Formula; Symmetry; Theory; Result
InPt₂Ge; Pbcm, No. 57; r²SCAN; "mean Bader charge on platinum atoms -0.77 e; mean Bader charge on indium atoms 0.87 e; mean Bader charge on germanium atoms 0.66 e"
SnCrAsO₆; P4₂nm, No. 102; r²SCAN+U; "mean Bader charge on chromium atoms 1.93 e; mean Bader charge on tin atoms 2.64 e; mean Bader charge on arsenic atoms 2.91 e; mean Bader charge on oxygen atoms -1.25 e"
IrCoNbMg; F-43m, No. 216; r²SCAN; "mean Bader charge on magnesium atoms 1.60 e; mean Bader charge on niobium atoms 1.23 e; mean Bader charge on cobalt atoms -0.55 e; mean Bader charge on iridium atoms -2.28 e"
AlTlK₂O₄; I-4, No. 82; r²SCAN; "mean Bader charge on potassium atoms 0.84 e; mean Bader charge on thallium atoms 1.46 e; mean Bader charge on aluminum atoms 2.54 e; mean Bader charge on oxygen atoms -1.42 e"
RuLiCs₂Br₆; P-3m1, No. 164; r²SCAN+rVV10; "mean Bader charge on cesium atoms 0.86 e; mean Bader charge on lithium atoms 0.90 e; mean Bader charge on ruthenium atoms 0.93 e; mean Bader charge on bromine atoms -0.59 e"
InVTiC; P-6m2, No. 187; r²SCAN; "mean Bader charge on titanium atoms 1.46 e; mean Bader charge on vanadium atoms 1.20 e; mean Bader charge on indium atoms -0.68 e; mean Bader charge on carbon atoms -1.98 e"
Pu₃ScK₄S₈; R-3m, No. 166; r²SCAN+rVV10; "mean Bader charge on potassium atoms 0.80 e; mean Bader charge on scandium atoms 1.90 e; mean Bader charge on plutonium atoms 1.81 e; mean Bader charge on sulfur atoms -1.32 e"
BiSn₄Sb₅; I4/mmm, No. 139; r²SCAN+rVV10; "mean Bader charge on tin atoms 0.36 e; mean Bader charge on bismuth atoms 0.26 e; mean Bader charge on antimony atoms -0.34 e"
NaAu(CN₃S₂)₂·3H₂O; P-1, No. 2; r²SCAN+rVV10; mean Bader charge on sulfur atoms 0.39 e
CoRbC₄O₄; C2/c, No. 15; r²SCAN; "mean Bader charge on rubidium atoms 0.91 e; mean Bader charge on cobalt atoms 0.58 e; mean Bader charge on carbon atoms 0.88 e; mean Bader charge on oxygen atoms -1.25 e"
Mg6PdZn5; P2/m; r²SCAN; "mean Bader charge on magnesium atoms 1.55 e; mean Bader charge on palladium atoms -2.22 e; mean Bader charge on zinc atoms -1.41 e"
AlV; Pmma, No. 51; r²SCAN; "mean Bader charge on vanadium atoms 0.15 e; mean Bader charge on aluminum atoms -0.15 e"
Ir₄Ru₄Co; I4/mmm, No. 139; r²SCAN; "mean Bader charge on cobalt atoms 0.40 e; mean Bader charge on ruthenium atoms 0.19 e; mean Bader charge on iridium atoms -0.29 e"
C16H10AgF6N4O2Sb; P-1; r²SCAN+rVV10; "mean Bader charge on silver atoms 0.75 e; mean Bader charge on antimony atoms 3.39 e; mean Bader charge on carbon atoms 0.29 e; mean Bader charge on oxygen atoms -1.16 e; mean Bader charge on nitrogen atoms -1.04 e; mean Bader charge on hydrogen atoms 0.21 e"
Zr3FeSi3; C2/m; r²SCAN; "mean Bader charge on zirconium atoms 1.40 e; mean Bader charge on iron atoms -0.48 e; mean Bader charge on silicon atoms -1.24 e"
La(SeO4)F; C2/m; r²SCAN; "mean Bader charge on lanthanum atoms 2.36 e; mean Bader charge on selenium atoms 3.04 e; mean Bader charge on oxygen atoms -1.16 e; mean Bader charge on fluorine atoms -0.77 e"